At the PBEsol, quasi-harmonic to first order level, Ti2Be17 (R-3m) shows a mean linear thermal expansion from 300 to 1000 K by PBEsol of 13.3 10⁻⁶/K, a mean linear thermal expansion at 300 K by PBEsol of 9.9 10⁻⁶/K, a mean Grüneisen parameter at 300 K by PBEsol of 1.20 and a thermal pressure coefficient at 300 K by PBEsol of 3.68 MPa/K. According to PBEsol, quasi-harmonic to first order, Pd6LuNaO8 (Pm-3) has a mean linear thermal expansion from 300 to 1000 K by PBEsol of 8.9 10⁻⁶/K, a mean linear thermal expansion at 300 K by PBEsol of 7.4 10⁻⁶/K, a mean Grüneisen parameter at 300 K by PBEsol of 1.39 and a thermal pressure coefficient at 300 K by PBEsol of 3.95 MPa/K.